At the r2SCAN+rVV10 level, intermetallic LaY$_{2}$Bi$_{3}$ [Immm] shows a Bader partial charge averaged over La sites of 1.54 e, a Bader partial charge averaged over Y sites of 1.71 e and a Bader partial charge averaged over Bi sites of -1.65 e.
At the DFT-r2SCAN level, intermetallic MgCo$_{3}$In$_{2}$ [P4/mmm] shows an EFG tensor eigenvalue V$_{zz}$ for Mg of 0.40 ×10²¹ V/m², an asymmetry parameter η of the Mg EFG tensor of 0.63, a modulus of the magnesium nuclear quadrupole coupling e²Qq/h of 1.91 MHz, a highest nuclear quadrupole resonance frequency of magnesium of 0.536 MHz, an EFG tensor eigenvalue V$_{zz}$ for In of 1.46 ×10²¹ V/m² and an asymmetry parameter η of the In EFG tensor of 0.84.
At the DFT-HSE06 level, Na4Pt3RhO8 [C2/m] shows a largest absolute integrated magnetization in any Rh atomic sphere of 0.53 μB.
According to DFT-r2SCAN, intermetallic CaPd [Cmcm] has a Bader partial charge averaged over Ca sites of 1.34 e and a Bader partial charge averaged over Pd sites of -1.34 e.
At the r2SCAN+rVV10 shifted to the HSE06 gap level, Cs3Sc2NpTe6 [C2/m] shows a long-wavelength index of refraction of 2.58, an ε$_{∞}$ of 6.64, a 589 nm refractive index of 3.10, an optical anisotropy Δn in the long-wavelength limit of 0.231, a birefringence value (Δn) at λ = 589 nm of 0.654 and an E$_{onset}$ (direct absorption, α = 1/μm) of 1.82 eV.
According to r2SCAN+rVV10, RbSn2BrCl4 [I4/mcm] has a density-of-states mass of conduction electrons of 1.3 m0, an effective conduction band density of states (300 K) of 3.6e+19 cm^-3, a splitting between the lowest and second-lowest conduction bands of 0.55 eV, a hole effective mass of 1.5 m0, a hole DOS effective mass of 4.4 m0 and a hole effective density of states (Nv) at room temperature of 2.3e+20 cm^-3.
According to r2SCAN+rVV10, Cs$_{3}$Ge$_{2}$Br$_{4}$Cl$_{3}$ [Imm2] has a hole eff. mass (c direction) of 0.12 m0 and a hole effective mass along the a axis of 0.15 m0.
At the DFT-r2SCAN level, the calcium manganese nitride Ca$_{4}$MnN$_{4}$ [Pnma] shows a convex hull distance ΔE$_{hull}$ of 66 meV/atom, a cohesive energy (E$_{coh}$) of 4.38 eV/atom and a crystal density of 3.08 g cm⁻³.
According to r2SCAN+rVV10, CrTaTe4 [C2/m] has a Cr 3d partial density of states at the Fermi level per eV per Cr atom of 0.086, a Ta 5d partial density of states at the Fermi level per eV per Ta atom of 0.27, a Te 5s partial density of states at the Fermi level per eV per Te atom of 0.002 and a Te 5p partial density of states at the Fermi level per eV per Te atom of 0.093.
According to r2SCAN+rVV10, C$_{13}$H$_{9}$N$_{3}$O$_{4}$Se [P-1] has a minimum N–Se interatomic distance of 1.78 Å.
According to DFT-r2SCAN, intermetallic LaMg$_{2}$Rh$_{2}$ [I4/mmm] has an Im ε$_{inter}$ at ħω = 0.5 eV of 47, an Im ε$_{inter}$ at ħω = 0.75 eV of 28, an Im ε$_{inter}$ at ħω = 1 eV of 28, an Im ε$_{inter}$ at ħω = 1.25 eV of 29, an Im ε$_{inter}$ at ħω = 1.5 eV of 27 and an Im ε$_{inter}$ at ħω = 2 eV of 21.
According to DFT-r2SCAN, intermetallic Ba$_{3}$In$_{3}$Ga$_{2}$ [P6$_{3}$/mmc] has a calculated VBM–CBM gap of 0.00 eV.
At the DFT-r2SCAN level, intermetallic Ca$_{2}$MgCu$_{6}$ [P-3m1] shows an elastic constant C$_{11}$ of 69.8 GPa, an elastic constant C$_{12}$ of 59.4 GPa, an elastic constant C$_{13}$ of 60.9 GPa, an elastic constant C$_{33}$ of 92.8 GPa, an elastic constant C$_{44}$ of 31.5 GPa and an elastic constant C$_{14}$ of 9.8 GPa.
According to DFT-r2SCAN, La2CoNiSi4 [Amm2] has a g(E$_{F}$) of 0.44 per eV per atom.
According to DFT-r2SCAN, the bismuth uranium nitride BiU$_{2}$N$_{2}$ [I4/mmm] has an unscreened plasma energy of the conduction electrons of 1.76 eV, a lowest plasmon frequency of 16.38 eV, a solar absorptance at zero transmittance of 55 %, a daylight transmission at 10 nm thickness of 27 % and an interband ε$_{2}$ averaged over 800–2500 nm of 18.
At the DFT-r2SCAN level, intermetallic Mn$_{2}$RhAu$_{6}$ [C2/m] shows a ρλ along the worst axis of 23.6 ×10⁻¹⁶ Ω m².